Calculated properties

alpha-quartz SiO2 (P3221), As on Si's site next to a vacancy of Si, charge 0, spin 1/2, about C1 symmetry, nucleus: O with 1 O at 1.33 Å, part of the defect and with the most spin | r²SCAN on HSE06 geometries (remark: in a test radical the isotropic part was over 25% off the all-electron value) | ¹⁷O hyperfine coupling (Axx + Ayy + Azz)/3: -86.3 MHz | ¹⁷O axial hyperfine parameter b with A∥ = a + 2b: -121 MHz
Mo3Si (No. 223), (211) surface, outer planes as cut: Mo2Si2/Mo2/Mo2/Mo2Si2 at depths of 0.0/0.5/1.5/2.0 Å | r²SCAN+rVV10//rev-vdW-DF2 (remark: not checked against measurements) | vacuum work function: 4.20 eV
elementary step COOH* + * → CO2* + H* on TaSi2(10-12) with Si termination | harmonic transition-state theory on RPBE//rev-vdW-DF2 (remark: the surface itself rearranges) | common logarithm of the rate constant of the back reaction in s⁻¹ per site, at 300 °C and unit coverages: 7.7
hydrogenated amorphous carbon (a-C:H) with 36% H (modelled as C96H54), one CO2 molecule, at one cell's bottleneck, in a ring of 24 C atoms, centred 2.03 Å from the nearest atom of the undisturbed glass, closest contact O to H 1.91 Å | rev-vdW-DF2 on r²SCAN+rVV10 geometries (remark: not checked against measurements; the glass is a bond-switching model; for the intact gas, which may also react with the glass) | gas permeation barrier, taken as the maximum insertion energy along the easiest path through the glass with respect to the free gas: 1.06 eV | diffusion activation energy ED (maximum along the most favourable pathway through the glass, measured from the most stable site): 1.47 eV
bare amorphous InGaZnO4, N atom (in C9H17N2Zr; bonded to 2 C and Zr, and to Zn of the surface; one of 2 alike) of reacted ZrCp(NMe2)3 (split into C9H17N2Zr (on O and Zn) and C2H6N (on Ga)), coverage 0.86 per nm² | r²SCAN on r²SCAN+rVV10 geometries (remark: one small patch, and a learned potential made the glass; other products may be lower) | ground-state q_Bader(N): -1.29 e | net Bader charge of the core-ionized nitrogen atom, core-hole charge included: -1.21 e | gain in QTAIM electron population of the adsorbate due to the core hole (exaggerates the charge transfer): 0.24 | initial-state N 1s CLS range over like atoms (max − min): 0.27 eV
bare (0001) face of ruthenium, reaction RuCpEt(CO)2 → C9H9O2Ru* + H* (by C-H scission; RuCpEt(CO)2 = dicarbonyl(cyclopentadienyl)(ethyl)ruthenium) at a full inhibitor layer of bis(dimethylamino)dimethylsilane (bound by SiMe2(NMe2)2 → SiC6H17N2* + ½ H2; 1.9 per nm²), A = 1.57 nm², P = 10 Pa | transition-state theory on r²SCAN+rVV10 (remark: not checked against measurements; an unconfirmed saddle; the inhibitors move aside, over an unknown barrier; with estimated vibrations) | Arrhenius activation energy of the reaction from the adsorbed state at 250 °C: 0.74 eV | log10 A (s⁻¹), reaction from the adsorbed state, 250 °C: 11.0 | log10 of the rate constant from the adsorbed state in s⁻¹ at 250 °C: 3.9 | log10 of the reverse rate constant in s⁻¹ at 250 °C: 5.0 | base-10 logarithm of the reactive sticking coefficient, 250 °C: -8.8
amorphous Al2O3 with 7.2 OH/nm², reaction PCl3 → PCl2* + Cl*, surface cell area 1.11 nm² | r²SCAN+rVV10 (remark: one patch of a glass that a learned potential made; the slab has a lower form) | P–O separation at the saddle point for the bond that forms: 2.10 Å | Cl–Al separation at the saddle point for the bond that forms: 2.34 Å | dTS(P–Cl) of the bond cleaved in the reaction: 2.42 Å | lower bound on the imaginary frequency of the transition state: 97 cm^-1
the aqueous equilibrium C8H6O4 ⇌ C8H5O4⁻ + H⁺, ligand, in any protonation state: phthalate | ωB97M-V/C-PCM//B3LYP-D4 with no outer waters and a literature proton hydration energy (remark: the same calculation in ωB97M-V/SMD missed its lab check) | −log₁₀ Ka (T = 25 °C): 6.1